First-principles data

NaAgSrI$_4$ (Imma, no. 74) by r²SCAN+rVV10 -> V$_{zz}$(Na) 0.23 ×10²¹ V/m², sodium electric field gradient (EFG) asymmetry parameter 0.43, magnitude of e²qQ/h at the Na site 0.590 MHz, highest Na NQR frequency 0.304 MHz, V$_{zz}$(Ag) -4.02 ×10²¹ V/m², silver electric field gradient (EFG) asymmetry parameter 0.44
Hf$_3$Rh$_4$Ag (R$\bar{3}$m, no. 166) by r2SCAN -> average atomic basin volume of hafnium from Bader analysis 12.7 Å^3, average atomic basin volume of rhodium from Bader analysis 19.5 Å^3, average atomic basin volume of silver from Bader analysis 16.8 Å^3
ordered Hf$_{0.5}$Ti$_{0.5}$S$_3$ (Pm, no. 6) by r²SCAN+rVV10 -> in-plane conduction-band effective mass 0.67 m_0, electron DOS effective mass 1.6 m_0, conduction band effective density of states N$_c$ at 300 K 5.2e+19 cm^-3, energy distance from the lowest conduction band to the next 0.68 eV, m$_h$ 0.86 m_0, effective mass of holes within the layers 0.58 m_0
Ca$_2$ScHfAs$_4$ (P2/m, no. 10) by r2SCAN -> V$_{zz}$(Sc) -0.45 ×10²¹ V/m², scandium electric field gradient (EFG) asymmetry parameter 0.86, magnitude of e²qQ/h at the Sc site 2.39 MHz, highest Sc NQR frequency 0.471 MHz, V$_{zz}$(Hf) -3.11 ×10²¹ V/m², hafnium electric field gradient (EFG) asymmetry parameter 0.85
Pd12Pt5Ag (C2/m) by r2SCAN -> DOS(E$_F$) 1.26 per eV per atom
K$_4$Cu$_3$Br$_{10}$ (I4/mmm, no. 139) by r²SCAN+rVV10 -> atomic volume 27.3 Å^3/atom
Co5RhO8 (R-3m) by r²SCAN+U -> V$_{zz}$(Rh) -0.154 ×10²¹ V/m², rhodium electric field gradient (EFG) asymmetry parameter 0.00
Ti$_6$TaFe$_5$ (Immm, no. 71) by r2SCAN -> calculated band gap 0.00 eV
BaPdCuP$_2$ (I$\bar{4}$m2, no. 119) by r2SCAN -> R at λ = 450 nm 42 %, R at λ = 550 nm 40 %, R at λ = 633 nm 41 %, R at λ = 650 nm 41 %
Ca$_2$MgTaO$_6$ (P2$_1$/c, no. 14) by r2SCAN -> minimum Ta–O interatomic distance 1.98 Å, minimum Mg–O interatomic distance 2.06 Å, minimum Ca–O interatomic distance 2.34 Å
C9H18N4O2 (P-1) by r²SCAN+rVV10 -> Bader partial charge averaged over C sites 0.58 e, Bader partial charge averaged over H sites 0.12 e, Bader partial charge averaged over O sites -1.26 e, Bader partial charge averaged over N sites -1.22 e
NaLuZn$_2$F$_8$ (I422, no. 97) by r2SCAN -> magnitude of e²qQ/h at the Lu site 296 MHz, highest Lu NQR frequency 63.4 MHz, V$_{zz}$(Zn) 13.6 ×10²¹ V/m², zinc electric field gradient (EFG) asymmetry parameter 0.11, magnitude of e²qQ/h at the Zn site 40.1 MHz, highest Zn NQR frequency 12.0 MHz
MgSc2Zr3N6 (C2/m) by r2SCAN -> shear modulus of elasticity 165 GPa, Young's modulus 396 GPa, Poisson's coefficient ν 0.20, theoretical density 5.62 g/cm³, incompressibility K 223 GPa, elastic anisotropy index Aᵁ 0.01
RbKCdBr$_4$ (P2$_1$/m, no. 11) by r²SCAN+rVV10 -> formation energy from the elements -1.57 eV per atom
TlPu$_3$O$_9$ (P$\bar{1}$, no. 2) by r²SCAN+U -> O spin moment magnitude (with SOC) 0.11 Bohr magnetons, total m$_s$ (with SOC) 6.64 μB per formula unit
C$_{36}$H$_{26}$Br$_2$N$_2$O$_8$ (P$\bar{1}$, no. 2) by r²SCAN+rVV10 -> per-atom electron population of the occupied N(2p) states 3.5, centroid of the occupied N 2p PDOS (E$_{VBM}$ = 0) -6.77 eV, per-atom electron population of the occupied Br(4p) states 5.0, centroid of the occupied Br 4p PDOS (E$_{VBM}$ = 0) -2.61 eV